{"formula": "a free-standing (001) film of 6 cation layers cut from monoclinic (P21/c) HfO2", "case": "2×1 cell, bare, doped with 1 Si for Hf per 53 Å² cell, dopants in the middle layers", "xc": "r²SCAN+rVV10", "remark": "not checked against measurements", "solution energy (taking up α-cristobalite and giving off monoclinic HfO2) [eV per Si]": 1.654, "magnitude of the change on doping in the vacuum-level step [eV]": 0.13}
{"formula": "free-standing (001) slab of polar orthorhombic (Pca21) Hf₀.₅Zr₀.₅O₂ with 6 cation layers", "case": "polar axis c, Hf and Zr in alternate planes, 1×2 cell, with 2 × (OH⁻ added on the positive face and H⁺ added on the negative face), doped with 1 Si for Hf per 53 Å² cell, dopants in the outermost cation layer at the polarization's positive face", "xc": "PBEsol on r²SCAN+rVV10 geometries", "remark": "not checked against measurements", "solution energy (taking up α-cristobalite and giving off monoclinic HfO2) [eV per Si]": 0.012}
{"formula": "slab model of the monoclinic ZrO₂ (1̄11) surface (P21/c, free-standing, 6 cation layers)", "case": "bare, doped with 1 Si for Zr per 44 Å² cell, dopants in the outermost cation layer", "xc": "one-shot HSE06 on r²SCAN+rVV10 orbitals and geometries", "remark": "not checked against measurements", "solution energy (taking up α-cristobalite and giving off monoclinic ZrO2) [eV per Si]": 0.980}